DFT results

When In$_4$P$_3$As [R$\bar{3}$m] is calculated with GFN1-xTB (tight binding), the average volume per atom is 19.8 Å³ per atom.
We ran r2SCAN meta-GGA on CaCu2Sn [P4/mmm] and found that its E$_f$ is -0.03 eV atom⁻¹.
We ran DFT (PBEsol) on Na$_5$Ga$_2$ [R$\bar{3}$m] and found that its compression modulus is 16 GPa.
When SnGe$_2$SiO$_8$ [C2/m] is calculated with DFT (PBEsol), the compression modulus is 228 GPa.
When FePdPt$_2$ [P4/mmm] is calculated with LDA+SOC, the magnetic moment per atom is 1.01 Bohr magnetons per atom.
When GaAuBi$_2$ [R3m] (at a pressure of 6 GPa) is calculated with r²SCAN-L, the average volume per atom is 28.8 Å³ per atom.
When LuScN$_2$ [C2/m] is calculated with HSE06 hybrid DFT, the average volume per atom is 12.4 Å³ per atom.
We ran PET-OMat-S (machine-learned potential) on MoTa2W3 [P-3m1] and found that its compression modulus is 254 GPa.
We ran HSE06 hybrid DFT on RhPdCuAl [F$\bar{4}$3m] and found that its theoretical band gap is 0.00 eV.
When Ga$_5$AlP$_6$ [P31m] (using the Ga$_5$AlAs$_6$ cell parameters) is calculated with r2SCAN meta-GGA, the nearest-neighbor distance averaged over all atoms is 2.450 Å and the mean bond length between the P site and its 4 nearest neighbours is 2.455 Å.
We ran HSE06 hybrid DFT on ScRuPtSn [I$\bar{4}$m2] and found that its theoretical band gap is 0.00 eV.
When Nb4Mo3Pt [Pmmm] is calculated with r2SCAN meta-GGA, the a is 3.260 Å, the lattice parameter b is 4.555 Å, the unit-cell parameter c is 8.991 Å, the density is 10.63 g/cm3, the nearest-neighbor distance averaged over all atoms is 2.749 Å and the shortest Pt nearest-neighbour distance is 2.801 Å.